Computed values

formula & system & functional & Cd–N(ring) Wiberg bond index & WBI_min(Cd–OH2) & maximum cadmium–water bond order (Wiberg) \\
\hline
aqueous [Cd(C3H4N2)2(H2O)4]²⁺ & octahedral, singlet, ligand bound by 2 ring N, protonated at ring N ×2; ligand, in any protonation state: imidazole & ωB97M-V/SMD//B3LYP-D4 with no outer waters & 0.17 & 0.08 & 0.09 \\